{"formula": "rhombohedral LiFeHfSnO₆", "sg": "R3", "xc": "PET-OMat-S (machine-learned potential)", "remark": "not the ground state", "elastic constant C44 [GPa]": 60.30, "Poisson's ratio (Hill average)": 0.286, "longitudinal speed of sound in a polycrystal [km/s]": 5.799, "transverse speed of sound in a polycrystal [km/s]": 3.175, "elastic Debye temperature [K]": 466.1}
{"formula": "tetragonal GdYIn₂Al₄", "sg": "P4/mmm", "xc": "MACE-MPA-0 (machine-learned potential)", "elastic constant C44 [GPa]": 52.78, "Poisson's ratio (Hill average)": 0.216, "longitudinal speed of sound in a polycrystal [km/s]": 4.642, "transverse speed of sound in a polycrystal [km/s]": 2.794, "elastic Debye temperature [K]": 331.5}
{"formula": "tetragonal ordered CdSe₀.₂Te₀.₈", "sg": "I4̄", "xc": "PET-MAD-S 1.6 (machine-learned potential)", "elastic constant C44 [GPa]": 18.77, "Poisson's ratio (Hill average)": 0.351, "longitudinal speed of sound in a polycrystal [km/s]": 3.166, "transverse speed of sound in a polycrystal [km/s]": 1.516, "elastic Debye temperature [K]": 156.8}
{"formula": "hexagonal Sc₂CuAgO₄", "sg": "P6̄m2", "xc": "MACE-MPA-0 (machine-learned potential)", "elastic constant C44 [GPa]": 12.04, "Poisson's ratio (Hill average)": 0.366}
{"formula": "tetragonal BaPbTe₂", "sg": "P4/mmm", "xc": "PET-OMAD-S (machine-learned potential)", "elastic constant C44 [GPa]": 7.45, "Poisson's ratio (Hill average)": 0.306, "longitudinal speed of sound in a polycrystal [km/s]": 3.009, "transverse speed of sound in a polycrystal [km/s]": 1.590, "elastic Debye temperature [K]": 157.4}
{"formula": "hexagonal RbKAgSb", "sg": "P6̄m2", "xc": "SevenNet-l3i5 (machine-learned potential)", "elastic constant C44 [GPa]": 11.18, "Poisson's ratio (Hill average)": 0.326, "longitudinal speed of sound in a polycrystal [km/s]": 2.615, "transverse speed of sound in a polycrystal [km/s]": 1.328, "elastic Debye temperature [K]": 135.4}
{"formula": "hexagonal YbPt₅", "sg": "P6/mmm", "xc": "PET-OMat-S (machine-learned potential)", "elastic constant C44 [GPa]": 72.15, "Poisson's ratio (Hill average)": 0.323, "longitudinal speed of sound in a polycrystal [km/s]": 4.068, "transverse speed of sound in a polycrystal [km/s]": 2.080, "elastic Debye temperature [K]": 263.6}
{"formula": "hexagonal CeNi₃B₂", "sg": "P6/mmm", "xc": "PET-OMat-S (machine-learned potential)", "elastic constant C44 [GPa]": 85.09, "Poisson's ratio (Hill average)": 0.301, "longitudinal speed of sound in a polycrystal [km/s]": 5.782, "transverse speed of sound in a polycrystal [km/s]": 3.084, "elastic Debye temperature [K]": 454.9}
{"formula": "AgZnNbO4", "sg": "I-4", "xc": "CHGNet 0.3.0 (machine-learned potential)", "elastic constant C44 [GPa]": 3.68, "Poisson's ratio (Hill average)": 0.450, "longitudinal speed of sound in a polycrystal [km/s]": 3.171, "transverse speed of sound in a polycrystal [km/s]": 0.955, "elastic Debye temperature [K]": 125.3}
{"formula": "tetragonal Sc₅Ag₄Al", "sg": "P4/mmm", "xc": "PET-OMat-S (machine-learned potential)", "elastic constant C44 [GPa]": 47.97, "Poisson's ratio (Hill average)": 0.347, "longitudinal speed of sound in a polycrystal [km/s]": 4.475, "transverse speed of sound in a polycrystal [km/s]": 2.166, "elastic Debye temperature [K]": 266.3}
{"formula": "trigonal BaDyO₆I", "sg": "P312", "xc": "SevenNet-0 (machine-learned potential)", "elastic constant C44 [GPa]": 29.20, "Poisson's ratio (Hill average)": 0.311, "longitudinal speed of sound in a polycrystal [km/s]": 4.462, "transverse speed of sound in a polycrystal [km/s]": 2.335, "elastic Debye temperature [K]": 300.4}
{"formula": "NiSnPd3Al", "sg": "P-6m2", "xc": "PET-OMat-S (machine-learned potential)", "elastic constant C44 [GPa]": 11.03, "Poisson's ratio (Hill average)": 0.408}
{"formula": "cubic Ti₃SnO", "sg": "Pm3̄m", "xc": "PBEsol", "elastic constant C44 [GPa]": 49.60, "largest spin moment on one atom [μB]": 0.396, "Poisson's ratio (Hill average)": 0.398, "longitudinal speed of sound in a polycrystal [km/s]": 5.579, "transverse speed of sound in a polycrystal [km/s]": 2.298, "elastic Debye temperature [K]": 318.6}
{"formula": "trigonal Sc₃As₂Se", "sg": "P3̄m1", "case": "in the unit cell of Sc₃As₂S", "xc": "PET-MAD-S 1.6 (machine-learned potential)", "elastic constant C44 [GPa]": 76.36, "Poisson's ratio (Hill average)": 0.242, "longitudinal speed of sound in a polycrystal [km/s]": 5.878, "transverse speed of sound in a polycrystal [km/s]": 3.429, "elastic Debye temperature [K]": 420.1}
{"formula": "MgHg2Te3", "sg": "P-3m1", "xc": "PET-OMAD-S (machine-learned potential)", "elastic constant C44 [GPa]": 9.91, "Poisson's ratio (Hill average)": 0.388, "longitudinal speed of sound in a polycrystal [km/s]": 2.751, "transverse speed of sound in a polycrystal [km/s]": 1.177, "elastic Debye temperature [K]": 132.3}
{"formula": "cubic LaAgZn₂", "sg": "Fm3̄m", "xc": "HSE06", "elastic constant C44 [GPa]": 15.82, "Poisson's ratio (Hill average)": 0.375, "longitudinal speed of sound in a polycrystal [km/s]": 3.386, "transverse speed of sound in a polycrystal [km/s]": 1.516, "elastic Debye temperature [K]": 184.1}